Computed values

Compound	Space group	Case	Method	Remark	Result
substrate-free HfO₂ film 8 cation layers thick, cut parallel to the (112) plane of the tetragonal P42/nmc crystal	-	indexed on a 3.6 × 3.6 × 5.2 Å cell, with 1 × (3 O replaced by 2 N) on each face per 36 Å² cell	HSE06 on r²SCAN+rVV10 geometries	not checked against measurements; the film left that phase as it relaxed, and what it became depends on the search	excess energy normalised to surface area, averaged over both sides, taking the crystal and free NH₃ and H₂O at 0 K as zero 3.046 J m-2; E − E_ref (ref.: bulk monoclinic P21/c with isolated NH₃ and H₂O at 0 K) 1019.0 meV per cation; oxygen-to-nitrogen exchange reaction energy of the bare film with NH₃, evolving H₂O, per 3 O replaced by 2 N (negative when favoured) 3.085 eV; magnitude of the vacuum-level step across the film 0.03 eV
zinc-blende indium monoarsenide	-	interstitial gold (Auᵢ), with the pure elements as reservoirs	hybrid DFT (HSE06)	a lower state may be missing; not checked against measurements	formation energy for E_F in the middle of the band gap 1.24 eV; lowest-formation-energy charge state at midgap 1 e; E_f(q = +1, E_F = E_VBM) 1.03 eV
Ga₂O₃ (amorphous)	-	Ga atom (bonded to 4 O; 2.68 Å from the defect) at an O vacancy holding two H (charge 0; as two H on metals; the missing O was bonded to 3 Ga; nearest metals Ga at 1.6 Å, Ga at 1.8 Å, Ga at 2.7 Å, Ga at 2.8 Å and Ga at 3.4 Å)	DFT (r2SCAN)	not checked against measurements; a learned potential made the glass; with the core hole its sign may differ	Ga 1s BE shift (initial state only) vs. mean Ga BE of the defect-free film 0.51 eV; initial-state ΔBE(Ga 1s) vs. the same atom without the defect 0.17 eV
electron-induced cleavage of a free As(NCO)₃ molecule into neutral As(NCO)₂, the NCO⁺ fragment ion and 2 outgoing electrons	-	-	PBE0-D3(BJ)//ωB97X-D3(BJ)	not checked against measurements	thermochemical threshold at 0 K 14.96 eV
InGaZnO₄ (amorphous)	-	O atom (bonded to 1 In, 2 Ga and 1 Zn; 2.89 Å from the defect) at an O vacancy (charge 0; the missing O was bonded to 2 In, 1 Ga and 1 Zn; nearest metals In at 1.8 Å, Zn at 1.9 Å, Ga at 2.2 Å, In at 2.7 Å and Zn at 3.2 Å)	DFT (r2SCAN)	not checked against measurements; a learned potential made the glass; with the core hole its sign may differ	O 1s BE shift (initial state only) vs. mean O BE of the defect-free film 0.10 eV; initial-state ΔBE(O 1s) vs. the same atom without the defect 0.21 eV
a-InGaZnO (In:Ga:Zn = 2:1:1)	-	In atom (neighbours O at 2.14, 2.17, 2.22, 2.26 and 2.31 Å; H at 1.97 Å; nearest metal Zn at 3.02 Å; 1.97 Å from the defect) at an O vacancy holding one H (charge +1; as H on metal; the missing O was bonded to 2 In, 1 Ga and 1 Zn; nearest metals In at 2.1 Å, Zn at 2.2 Å, In at 2.2 Å, Ga at 2.5 Å and Zn at 3.0 Å)	DFT (r2SCAN)	not checked against measurements; a learned potential made the glass; without the cell's charged background, about 0.2 eV higher per unit of positive charge; with the core hole its sign may differ	In 1s BE shift (initial state only) vs. mean In BE of the defect-free film 0.51 eV; initial-state ΔBE(In 1s) vs. the same atom without the defect 0.23 eV
ZnO in the P63mc structure containing 5.9×10²⁰ fluorine impurities per cubic centimeter on 1.39% of the oxygen lattice positions	-	periodic array of neutral dopants, at the undoped r2SCAN lattice, no spin-orbit coupling	DFT (r2SCAN)	not checked against measurements	free-electron density normalized to the dopant density (n/N_dop) 1
p(2×2) asymmetric-dimer reconstruction of clean Si(100)	-	surface Si atom (bonded to 3 Si, and to F of the adsorbate; 0.3 Å below the adsorbate-free surface's top heavy atom; one of 2 alike) beside reacted XeF2 (split into Xe (with no bond to the surface) and 2 × F (on Si)), coverage 0.85 per nm²	PBEsol ΔSCF on r²SCAN+rVV10 geometries	its lab check passed, but had no case like this; other products may be lower	Si 2p3/2 core-electron binding energy (CEBE) from the adsorbate-free substrate's vacuum level on a scale anchored to one measured line 105.26 eV; Si 2p3/2 BE shift from the substrate signal 0.92 eV
CCHCHCHCO(a) → CHCHCHC(a) + CO(a) on the rhodium (111) surface	-	-	RPBE//rev-vdW-DF2	not checked against measurements	ΔE of reaction with adsorbates at infinite separation -0.77 eV
SiO₂ on (111)-oriented Si (structure model 2)	-	Si dangling bond (backed by three Si, a centre of the Pb family) near the interface, 1.6 Å into the Si from interface 1	hybrid DFT (HSE06)	one site in one model; this method failed its lab check	U_eff (q = 0) 0.87 eV
COOH(a) → CO(a) + OH(a) at the Si-terminated MoSi₂(112) surface, tetragonal polymorph	-	-	optB88-vdW//rev-vdW-DF2	the same calculation in rev-vdW-DF2 missed its lab check	reaction barrier measured from the adsorbed reactant 0.62 eV
a-InGaZnO (In:Ga:Zn = 3:1:1)	-	O atom (bonded to 2 In and 2 Zn; 2.70 Å from the defect) at an O vacancy (charge +2; the missing O was bonded to 2 In and 1 Zn; nearest metals In at 2.6 Å, In at 2.6 Å, Zn at 2.9 Å, Ga at 3.1 Å and In at 3.5 Å)	DFT (r2SCAN)	not checked against measurements; a learned potential made the glass; includes a lasting rearrangement of the glass; without the cell's charged background, about 0.2 eV higher per unit of positive charge; with the core hole its sign may differ	O 1s BE shift (initial state only) vs. mean O BE of the defect-free film -0.14 eV; initial-state ΔBE(O 1s) vs. the same atom without the defect -0.04 eV
α-cristobalite SiO₂(101) with 4.9 Q³ silanols/nm²	-	Cl atom (in CH3Cl3MoO; bonded to Mo; accepting an H bond from O; one of 3 alike) of the adsorbed product of the step O-MoCl4* + MeOH → O-MoCl3(OMe)* + HCl (earlier: MoCl5 binds at O-H and loses Cl as HCl), coverage 0.61 per nm²	PBEsol ΔSCF on r²SCAN+rVV10 geometries	its lab check passed, but had no case like this; the product may have lower forms	Cl 2p3/2 core-electron binding energy (CEBE) from the adsorbate-free substrate's vacuum level on a scale anchored to one measured line 204.48 eV
Al(C₂H₅)₂I(ads) → Al(C₂H₅)₂(ads) + I(ads) on Al-terminated Al₃Ti(110)	-	-	harmonic transition-state theory on RPBE//rev-vdW-DF2	-	log10 of the forward rate constant in s⁻¹ at 200 °C 11.0; log10 of the forward rate constant in s⁻¹ at 300 °C 11.2; log10 of the forward rate constant in s⁻¹ at 400 °C 11.3; common logarithm of the rate constant of the back reaction in s⁻¹ per site, at 300 °C and unit coverages 8.4; log10 of the reactive sticking coefficient at 300 °C -4.7
amorphous Al₂O₃ surface bearing 7.2 OH groups per nm²	-	reaction [C2H3O2]* + MoO2Cl2 → Cl* + [C2H3O2]MoO2Cl* at a full inhibitor layer of acetic acid (bound by AcOH + OH* → C2H3O2* + H2O; 5.4 per nm²), less one molecule per cell,, 1.11 nm² cell	optB88-vdW//r²SCAN+rVV10	not checked against measurements; one patch of a glass that a learned potential made; the reference layer relaxed to a lower form; the slab has a lower form	transition-state energy relative to the separated reactants 0.25 eV; ΔE‡ (from the adsorbed state) 1.39 eV; ΔE_rxn (separated reactants → adsorbed products) -0.14 eV
amorphous In-Ga-Zn oxide (In:Ga:Zn = 10:1:1)	-	In atom (neighbours O at 2.10, 2.14, 2.14 and 2.21 Å; H at 1.80 Å; nearest metal In at 3.32 Å; 1.8 Å from the defect) at an O vacancy holding one H (charge -1; as H on metal; the missing O was bonded to 4 In; nearest metals In at 1.7 Å, In at 1.9 Å, In at 2.2 Å, In at 3.1 Å and In at 3.7 Å)	LAK on r²SCAN geometries	such values missed their lab check, which had only other elements; a learned potential made the glass; it may ionize in a larger cell; metals trap two of the electrons, and in HSE06 such forms are almost never as stable as charge +1	¹¹⁵In quadrupole coupling C_Q (eQV_zz/h) -156 MHz; asymmetry η_Q of the quadrupole coupling tensor 0.75
RuF₅* + BH₂* → RuF₄* + BH₂F* on Ru(0001)	-	-	rev-vdW-DF2	this method missed its lab check; further bonds break past the saddle	reaction barrier referenced to the separately adsorbed reactants 0.40 eV
C-type Y<sub>2</sub>O<sub>3</sub>	-	Mn at the Y position, in its lowest form at each charge	DFT (r2SCAN)	the supercell may bias an open shell's anisotropy; not checked against measurements	lowest principal elastic dipole moment at charge +1 and E_F = E_v (positive sign: defect expands the lattice) -17.8 eV; middle principal elastic dipole moment at charge +1, Fermi level at VBM (sign convention: positive expands the crystal) -17.8 eV; maximum principal elastic dipole, charge +1, E_F − E_VBM = 0 (positive for expansion) -14.5 eV
niobium monophosphide	I4₁md, No. 109	isolated [110] wire in vacuum, 1.25 nm in diameter,, 36 atoms per repeat, as Nb18P18	DFT (r2SCAN)	partly reconstructed from the ideal cut; magnetic here, unlike the bulk, perhaps spuriously	mean bond-length relaxation (d_relaxed − d_ideal)/d_ideal from the ideal cut 1.0 %; largest center-to-center distance between atoms across the nanowire 11.9 Å
SiC	P63mc	interstitial Na at the C core of the basal 90° Shockley partial, 4H polytype, Burgers vector 1/3⟨1-100⟩, line along ⟨11-20⟩, glide plane (0001), core structure: glide set, with the double-period reconstruction, one defect per 12.3 Å of line	DFT (r2SCAN)	-	shortest interatomic distance from Na in the bulk crystal (charge state +1) 2.09 Å; Löwdin atomic charge on Na in the bulk (q = +1) 0.82 e
O vacancy that has trapped two H in amorphous In–Ga–Zn oxide of composition In:Ga:Zn = 1:3:2	-	mean over sites	hybrid DFT (HSE06)	a learned potential made the glass; not checked against measurements; the RPA puts such levels lower in energy	charge-state transition level (+2/0) under the CBM -0.36 eV; depth of the ε(+2/0) transition level below the CBM, after any downhill hop at each charge -0.19 eV
bare RuAl(110)	-	surface Ru atom (bonded to 6 Al and 4 Ru, and to Cl of the adsorbate; 0.1 Å above the adsorbate-free surface's top heavy atom; one of 3 alike) beside reacted GeCl4 (split into ClGe (on Ru) and 3 × Cl (on Al and Ru)), coverage 1.00 per nm²	r²SCAN ΔSCF on r²SCAN+rVV10 geometries	its lab check passed, but had no case like this; other products may be lower	Ru 3d5/2 BE shift from the substrate signal 0.03 eV; initial-state part of BE(Ru 3d5/2) − BE(substrate Ru 3d5/2) 0.17 eV; final-state (screening) contribution to the Ru 3d5/2 binding energy shift from the substrate line -0.14 eV
Ir(111) with a quarter monolayer of O adsorbed at fcc hollows in a (2×2) pattern	-	O atom (bonded to Ru, and to Ir of the surface; one of 3 alike) of intact adsorbed RuO4, coverage 0.98 per nm²	r²SCAN+rVV10	a bond of the surface opens	oxygen–ruthenium bond length 1.84 Å; adsorbate–substrate bond distance d(O–Ir) 1.96 Å; z − z(top heavy atom of the adsorbate-free surface) 0.8 Å
an adlayer of dmap on Al/Ni-terminated NiAl(110)	-	1.64 nm² cell, dmap: 1-dimethylamino-2-propoxide	rev-vdW-DF2	the surface itself rearranges; at best metastable in rev-vdW-DF2; a forced packing, past saturation	work function of the adsorbate-covered surface at 4.9 per nm² 3.30 eV; Δq_Bader per adsorbate (mean, negative for electron gain) at 4.9 nm⁻² -0.87 e
3R-Nb₂CS₂	-	r2SCAN structure	hybrid DFT (HSE06)	without dispersion, so weakly bound layers or chains may lie too far apart	⟨v_F⟩ 6.85 ×10⁵ m/s
Ru_Co in CoSi₂(110) (Co/Si-terminated, site depth 1.9 Å)	-	-	r²SCAN+rVV10 on rescaled rev-vdW-DF2 geometries	the same calculation in rev-vdW-DF2 missed its lab check on pure metals; metastable, as the impurity lies lower away from the site	formation energy of substitutional Ru on the Co site, referenced to solid Ru and ferromagnetic solid Co 0.69 eV; energy change on moving the impurity to this site from an equivalent site 3.8 Å below the surface -0.02 eV
gallium zinc oxide (amorphous, 1 Ga per 5 Zn)	-	Ga atom (bonded to 4 O; 3.23 Å from the defect) at interstitial H (charge -1; as H on metal; nearest metals Zn at 1.7 Å, Zn at 2.0 Å, Zn at 2.2 Å, Zn at 3.0 Å and Ga at 3.2 Å)	HSE06 on r²SCAN geometries	such values missed their lab check; a learned potential made the glass; usually not the lowest form at this charge	C_Q (e²qQ/h) of ⁷¹Ga 15.7 MHz
gaseous acetone	-	C atom (bonded to O and 2 C), isolated molecule	r²SCAN ΔSCF on r²SCAN+rVV10 geometries	-	E_B(C 1s) (E_vac = 0, calibrated to one experimental line) 293.70 eV; C 1s binding energy shift relative to C bonded to 4 H in gas-phase CH₄ 2.86 eV; initial-state contribution to the C 1s core-level shift relative to C bonded to 4 H in gas-phase CH₄ 3.16 eV; final-state relaxation contribution to the C 1s chemical shift from carbon bonded to 4 hydrogen atoms in the free CH₄ molecule -0.30 eV
dissociation of adsorbed AlCl₃F into adsorbed AlCl₂F and Cl on the Al/Ir-terminated IrAl(110) surface	-	-	harmonic transition-state theory on RPBE//rev-vdW-DF2	-	log10 of the forward rate constant in s⁻¹ at 200 °C 5.5; log10 of the forward rate constant in s⁻¹ at 300 °C 6.8; log10 of the forward rate constant in s⁻¹ at 400 °C 7.7; common logarithm of the rate constant of the back reaction in s⁻¹ per site, at 300 °C and unit coverages 3.0
gas-phase dissociative ionization e⁻ + TaEt → Ta + C2H5⁺ + 2 e⁻	-	-	PBE0-D3(BJ)//ωB97X-D3(BJ)	not checked against measurements; an atom's spin-orbit lowering may be too small	thermochemical threshold at 0 K 10.50 eV
amorphous In-Ga-Zn oxide (In:Ga:Zn = 1:1:4)	-	metal atom (of those within 4 Å) whose 1s level changes most at an O vacancy (charge +2)	HSE06 ΔSCF on r²SCAN geometries	not checked against measurements; a learned potential made the glass; some sites include a lasting rearrangement of the glass	site-to-site variation (1σ) in the In 3d core-level shift across the 4 sites where the atom in question is In 0.12 eV; site-to-site variation (1σ) in the Zn 2p core-level shift across the 11 sites where the atom in question is Zn 0.37 eV
TiN(001)/m-ZrO₂(010)/TiN(001) stack with 5.5 extra O atoms per nm²	-	O atom (bonded to 1 H at 0.97 Å, 1 Ti at 2.06 Å and 1 Zr at 2.12 Å; bonded to the added H; 1.9 Å into the monoclinic ZrO2(010) from the electrode's outer plane) at interstitial H (2.0 Å into the monoclinic ZrO2(010) from the electrode's outer plane) in a stack	PBEsol ΔSCF on r²SCAN geometries	atoms' shifts narrowly missed their lab check; one small model of the interface; the oxide's binding energies are probably too high	E_B(O 1s) relative to E_F, calibrated to one measured peak 531.61 eV